First-principles data

Be₃Se₂S (Cmc2₁), temperature: 300 by DFT (r2SCAN) -> r2SCAN-BTE phonon thermal conductivity at room temperature, maximised over all directions 46.44 W/m-K, average lattice thermal conductivity κ_L at room temperature without isotope scattering (Boltzmann transport equation, r2SCAN) 54.61 W/m-K, Γ_4ph/Γ_total of heat-carrying phonons at room temperature (r2SCAN, BTE) 3.4 %, phonon MFP at 50% of cumulative κ_L at room temperature from the Boltzmann transport equation with r2SCAN 275.0 nm, κ_lat along the a axis at room temperature from the phonon Boltzmann equation in r2SCAN 42.31 W/m-K, b-axis lattice thermal conductivity at room temperature from the Boltzmann transport equation with r2SCAN 44.12 W/m-K
pyrochlore Hf₂La₂O₇ by DFT (r2SCAN) -> V/N 14.2 Å³/atom
Be₂SiS₄ (I4̄) by DFT (r2SCAN) -> mass per unit volume 2.44 g/cm3, formation energy ΔE_cp relative to the most competing phases 56 meV atom⁻¹, cohesive energy per atom 4.41 eV atom⁻¹
ThB₂C (R3̄m), spin-orbit: if heavy by the Boltzmann equation for a metal (on r²SCAN's electron-phonon coupling, with PBEsol's spin-orbit correction) -> intrinsic (phonon-limited) resistivity ρ_e-ph at room temperature (r²SCAN plus SOC correction, if any) 16.63 uOhm cm, minimum over directions of the phonon-limited resistivity ρ at room temperature (r2SCAN, with SOC correction if any) 14.75 uOhm cm, resistivity anisotropy ρ_max/ρ_min (r2SCAN, with any spin-orbit correction) 1.51, electron MFP at room temperature (r²SCAN, incl. SOC correction if any) 14.2 nm, Drude relaxation time at room temperature 19.0 fs, r2SCAN resistivity of a square wire of width 8 nm at room temperature, including any spin-orbit correction 39.4 uOhm cm